DFT results

formula & symmetry & theory & dNN(V–Cr) [Å] & dNN(V–Mn) [Å] \\
\hline
V-Cr-Mn compound V3Cr2Mn & P4/mmm, No. 123 & r2SCAN & 2.54 & 2.55 \\